Calculated properties

- Ir₂Te [P6₃/mmc, hexagonal], constrained to the Pt₂Te lattice: MS2 D(E) averaged from about 0.2 eV below to about 0.2 eV above EF 1.255 states/eV per atom
- PtBi₂CuO₆ [R3, rhombohedral]: r2SCAN D(E) averaged from about 0.2 eV below to about 0.2 eV above EF 0.376 states/eV per atom, spin polarisation in the vicinity of the Fermi level -98.66 %, largest on-site spin moment 0.554 Bohr magnetons
- Sn₂Hg₃S₂Te₃ [R3m, rhombohedral]: PBEsol D(E) averaged from about 0.2 eV below to about 0.2 eV above EF 0.305 states/eV per atom
- Co₂Ag₂In₃Sb₃ [P3m1, trigonal]: OFR2 D(E) averaged from about 0.2 eV below to about 0.2 eV above EF 0.525 states/eV per atom
- Al₅SiS₄ [I4/m, tetragonal], pressurized to 4 GPa: MGGAC D(E) averaged from about 0.2 eV below to about 0.2 eV above EF 0.236 states/eV per atom
- AuLaZn₂Te₄ [P2/m, monoclinic], pressurized to 4 GPa: PBEsol (remark: doubtful: the cells may differ in a second way, such as a distortion that only some of them made, so their differences needn't come from the stated change) D(E) averaged from about 0.2 eV below to about 0.2 eV above EF 0.193 states/eV per atom
- MoIrRu3Ni3 [P-4m2]: PBEsol (remark: doubtful) D(E) averaged from about 0.2 eV below to about 0.2 eV above EF 1.164 states/eV per atom
- MoSi2-type AlAu₂: PBEsol D(E) averaged from about 0.2 eV below to about 0.2 eV above EF 0.238 states/eV per atom, mean magnitude of the group velocity on the Fermi surface 11.52 10⁵ m/s, isotropic shear modulus μ (Hill approximation) 31.55 GPa, VRH-averaged elastic modulus E 88.61 GPa, Poisson's ratio (Voigt–Reuss–Hill average) 0.405
- Cr₂Zr₃C₂N₃ [I4mm, tetragonal]: revTPSS D(E) averaged from about 0.2 eV below to about 0.2 eV above EF 0.306 states/eV per atom, spin polarisation in the vicinity of the Fermi level 40.23 %, largest on-site spin moment 2.867 Bohr magnetons
- Bi₂InCu₂ [P2₁/m, monoclinic], constrained to the Au₂InBi₂ lattice: PBEsol (remark: doubtful) D(E) averaged from about 0.2 eV below to about 0.2 eV above EF 0.421 states/eV per atom
- fcc palladium: LAK D(E) averaged from about 0.2 eV below to about 0.2 eV above EF 2.336 states/eV per atom, mean magnitude of the group velocity on the Fermi surface 2.623 10⁵ m/s, energy relative to bcc -30.39 meV/atom
- Zr5Si4 [R-3m], +0.75% biaxial strain in the (0001) plane: r2SCAN D(E) averaged from about 0.2 eV below to about 0.2 eV above EF 0.331 states/eV per atom, average in-plane stress (σxx + σyy)/2 (tensile > 0) 0.815 GPa
- CrV₂C₂ [Cmc2₁, orthorhombic]: LDA D(E) averaged from about 0.2 eV below to about 0.2 eV above EF 0.667 states/eV per atom
- B2 lead telluride, pressurized to 1.5 GPa: r2SCAN D(E) averaged from about 0.2 eV below to about 0.2 eV above EF 0.558 states/eV per atom, mean magnitude of the group velocity on the Fermi surface 6.011 10⁵ m/s
- GaWCl₆ [F4̄3m, cubic]: r2SCAN D(E) averaged from about 0.2 eV below to about 0.2 eV above EF 1.003 states/eV per atom
- Ni₄La₂Sb₂CN [C2/m, monoclinic], ε_[010] = -0.75%, uniaxial: HSE06 D(E) averaged from about 0.2 eV below to about 0.2 eV above EF 0.397 states/eV per atom, energy difference ΔE with respect to the unstrained lattice 0.364 meV/atom, uniaxial tensile stress (negative in compression) -0.924 GPa